Calculated properties

## splitting of AlH<sub>3</sub>(N(CH<sub>3</sub>)<sub>3</sub>)* into AlH<sub>3</sub>* and N(CH<sub>3</sub>)<sub>3</sub>* on the Rh(111) surface precovered with 11.9 Al per nm², 1.01 nm² surface supercell
harmonic transition-state theory on RPBE//rev-vdW-DF2 results
remark: the barrier may be too high, as the path starts above the reactants' lowest state; the saddle has no imaginary mode on a rigid slab; the surface itself rearranges; the layer rearranges into a higher form than its reference, and a lower one may exist; the search may have missed a lower arrangement of the layer; the saddle is mainly another motion than the bond's breaking; may be too fast, as any rise to the separated fragments isn't counted; further bonds break past the saddle
log10 of the forward rate constant in s⁻¹ (200 °C): 5.4
log10 of the forward rate constant in s⁻¹ (300 °C): 6.6
log10 of the forward rate constant in s⁻¹ (400 °C): 7.4
log10 of the reaction probability per collision from the gas (300 °C): -3.7

## elementary step CH<sub>3</sub>CH(CH<sub>3</sub>)NH* → CH<sub>3</sub>CH(CH<sub>3</sub>)N* + H* at the Co/Si-terminated (110) surface of CoSi<sub>2</sub>
harmonic transition-state theory on RPBE//rev-vdW-DF2 results
log10 of the forward rate constant in s⁻¹ (200 °C): 2.6
log10 of the forward rate constant in s⁻¹ (300 °C): 4.4
log10 of the forward rate constant in s⁻¹ (400 °C): 5.8
log10 of the backward rate constant in s⁻¹ (300 °C, per site at unit coverages): 4.5

## Ru(c-C(CHCH<sub>3</sub>)CHCHCHCH)* → Ru* + c-C(CHCH<sub>3</sub>)CHCHCHCH* on Ru(10-11)
harmonic transition-state theory on RPBE//rev-vdW-DF2 results
remark: an adsorbate's ring lies on the surface, and has nearly left its metal
log10 of the forward rate constant in s⁻¹ (200 °C): 7.8
log10 of the forward rate constant in s⁻¹ (300 °C): 8.7
log10 of the forward rate constant in s⁻¹ (400 °C): 9.3

## CH<sub>3</sub>CH<sub>2</sub>I(ads) → CH<sub>2</sub>CH<sub>2</sub>I(ads) + H(ads) on Mo(110) at a C<sub>6</sub>H<sub>6</sub> precoverage of 1.7 nm⁻², 1.75 nm² surface supercell
harmonic transition-state theory on rev-vdW-DF2 results
remark: this method missed its lab check on clean surfaces' barriers; the saddle is mainly another motion than the bond's breaking; may be too fast, as any rise to the separated fragments isn't counted; a reactant or product has no intact minimum; further bonds break past the saddle
log10 of the forward rate constant in s⁻¹ (200 °C): 13.0
log10 of the forward rate constant in s⁻¹ (300 °C): 13.0
log10 of the forward rate constant in s⁻¹ (400 °C): 12.9

## reaction Ir(EtCp)* + O* → Ir* + cyclo[C(CH2CH3)(O)CHCHCHCH]* on Ir(211)
harmonic transition-state theory on r2SCAN+rVV10//rev-vdW-DF2 results
remark: the same calculation in rev-vdW-DF2 missed its lab check on barriers; an adsorbate's ring lies on the surface, and has nearly left its metal; the saddle is only one stage's, and another may be higher; DFT didn't follow the whole path
log10 of the forward rate constant in s⁻¹ (200 °C, per site at unit coverages): -19.4
log10 of the forward rate constant in s⁻¹ (300 °C, per site at unit coverages): -13.9
log10 of the forward rate constant in s⁻¹ (400 °C, per site at unit coverages): -10.1

## the reaction Cu(P(CH3)3)(Cp)* → Cu(cyclo[CCHCHCHCH])(P(CH3)3)* + H* on Al-terminated θ-CuAl2(001) precovered with 3.3 (Cp) per nm², 1.83 nm² cell
harmonic transition-state theory on RPBE//rev-vdW-DF2 results
remark: the surface itself rearranges; the layer rearranges into a higher form than its reference, and a lower one may exist; the search may have missed a lower arrangement of the layer; may be too fast, as any rise to the separated fragments isn't counted; the reactant is unbound in this method, so this means little
log10 of the forward rate constant in s⁻¹ (200 °C): -11.6
log10 of the forward rate constant in s⁻¹ (300 °C): -7.6
log10 of the forward rate constant in s⁻¹ (400 °C): -4.8

## reaction Ni(CH3C(O)CHC(CH2)O)(acac)* → Ni(acac)* + CH3C(O)CHC(CH2)O* on Si-terminated NiSi2(111), acac: acetylacetonate
harmonic transition-state theory on rev-vdW-DF2 results
remark: this method missed its lab check on barriers; the barrier may be far too high, as the path may not begin at the reactant's lowest pose
log10 of the forward rate constant in s⁻¹ (200 °C): 8.7
log10 of the forward rate constant in s⁻¹ (300 °C): 9.6
log10 of the forward rate constant in s⁻¹ (400 °C): 10.3
log10 of the backward rate constant in s⁻¹ (300 °C, per site at unit coverages): 3.6

## dissociation of adsorbed cyclo[CCCHCHCHCH] into adsorbed cyclo[CCCCHCHCH] and adsorbed H on the Si/Ti-terminated C54-TiSi<sub>2</sub>(131) slab (axis convention a < b < c)
harmonic transition-state theory on rev-vdW-DF2 results
remark: this method missed its lab check on barriers
log10 of the forward rate constant in s⁻¹ (200 °C): 1.4
log10 of the forward rate constant in s⁻¹ (300 °C): 3.5
log10 of the forward rate constant in s⁻¹ (400 °C): 5.0
log10 of the backward rate constant in s⁻¹ (300 °C, per site at unit coverages): 7.5

## conversion of adsorbed Hf(NH₂)F₄ to adsorbed Hf(HF)(NH)F₃ on the Hf/N-terminated HfN(100) surface
harmonic transition-state theory on optB88-vdW//rev-vdW-DF2 results
remark: the same calculation in rev-vdW-DF2 missed its lab check on barriers
log10 of the forward rate constant in s⁻¹ (200 °C): -12.6
log10 of the forward rate constant in s⁻¹ (300 °C): -8.0
log10 of the forward rate constant in s⁻¹ (400 °C): -4.8
log10 of the backward rate constant in s⁻¹ (300 °C): 11.4

## SiOC(CH<sub>3</sub>)(CHC(CH<sub>3</sub>)(O))(a) fragmentation to acac(a) + Si(a) on (111)-oriented platinum, acac: acetylacetonate
harmonic transition-state theory on r2SCAN+rVV10//rev-vdW-DF2 results
remark: the same calculation in rev-vdW-DF2 missed its lab check on barriers
log10 of the forward rate constant in s⁻¹ (200 °C): 1.3
log10 of the forward rate constant in s⁻¹ (300 °C): 3.5
log10 of the forward rate constant in s⁻¹ (400 °C): 5.1
log10 of the backward rate constant in s⁻¹ (300 °C, per site at unit coverages): 10.1

## reaction Ru(Me-amd)2(CO)2* → Ru(Me-amd)2(CO)* + CO* on Al-terminated RuAl(100) precovered with 14.9 Al per nm², 1.61 nm² cell, Me-amd: N,N'-dimethylacetamidinate
harmonic transition-state theory on rev-vdW-DF2 results
remark: this method missed its lab check on clean surfaces' barriers; the surface itself rearranges; the saddle has no imaginary mode on a rigid slab; the layer is metastable; an earlier saddle may be higher; may be too fast, as any rise to the separated fragments isn't counted
log10 of the forward rate constant in s⁻¹ (200 °C): 3.3
log10 of the forward rate constant in s⁻¹ (300 °C): 4.7
log10 of the forward rate constant in s⁻¹ (400 °C): 5.8

## the reaction CH3F* → CH3* + F* on Co(0001)
harmonic transition-state theory on r2SCAN+rVV10//rev-vdW-DF2 results
remark: the same calculation in rev-vdW-DF2 missed its lab check on barriers; the barrier may be too low, as DFT didn't follow the whole path
log10 of the forward rate constant in s⁻¹ (200 °C): 4.6
log10 of the forward rate constant in s⁻¹ (300 °C): 6.1
log10 of the forward rate constant in s⁻¹ (400 °C): 7.2
log10 of the backward rate constant in s⁻¹ (300 °C, per site at unit coverages): -7.2
log10 of the reaction probability per collision from the gas (300 °C): -5.6

## splitting of surface-bound SiCl<sub>2</sub>F<sub>2</sub> into surface-bound SiCl<sub>2</sub>F and one fluorine adatom on the nickel/silicon-terminated (010) face of NiSi (b the shortest axis, c the longest)
harmonic transition-state theory on optB88-vdW//rev-vdW-DF2 results
remark: the same calculation in rev-vdW-DF2 missed its lab check on barriers; the path may rise further; only an estimate, as no saddle converged
log10 of the forward rate constant in s⁻¹ (200 °C): 3.5
log10 of the forward rate constant in s⁻¹ (300 °C): 5.0
log10 of the forward rate constant in s⁻¹ (400 °C): 6.0
log10 of the backward rate constant in s⁻¹ (300 °C, per site at unit coverages): -2.6
log10 of the reaction probability per collision from the gas (300 °C): -7.8

## reaction Al(Me-amd)(CH3)2* → Al(Me-amd)(CH3)* + CH3* on Al-terminated NiAl(100), Me-amd: N,N'-dimethylacetamidinate
harmonic transition-state theory on optB88-vdW//rev-vdW-DF2 results
remark: the same calculation in rev-vdW-DF2 missed its lab check on barriers; close to its periodic image, so may depend on the cell's size
log10 of the forward rate constant in s⁻¹ (200 °C): 7.9
log10 of the forward rate constant in s⁻¹ (300 °C): 8.9
log10 of the forward rate constant in s⁻¹ (400 °C): 9.5
log10 of the backward rate constant in s⁻¹ (300 °C, per site at unit coverages): 2.5
log10 of the reaction probability per collision from the gas (300 °C): 0.0

## CHOH* dissociation to HCO* + H* over Si-terminated HfSi(210) (lattice constants b < c < a)
harmonic transition-state theory on r2SCAN+rVV10//rev-vdW-DF2 results
remark: the same calculation in rev-vdW-DF2 missed its lab check on barriers
log10 of the forward rate constant in s⁻¹ (200 °C): 5.7
log10 of the forward rate constant in s⁻¹ (300 °C): 7.0
log10 of the forward rate constant in s⁻¹ (400 °C): 7.9
log10 of the backward rate constant in s⁻¹ (300 °C, per site at unit coverages): 1.8

## the reaction MoO(OH)Cl2* → MoOCl2* + OH* on Mo/Si-terminated tetragonal MoSi2(110)
harmonic transition-state theory on optB88-vdW//rev-vdW-DF2 results
remark: the same calculation in rev-vdW-DF2 missed its lab check on barriers
log10 of the forward rate constant in s⁻¹ (200 °C): 4.9
log10 of the forward rate constant in s⁻¹ (300 °C): 6.2
log10 of the forward rate constant in s⁻¹ (400 °C): 7.1
log10 of the backward rate constant in s⁻¹ (300 °C, per site at unit coverages): 7.0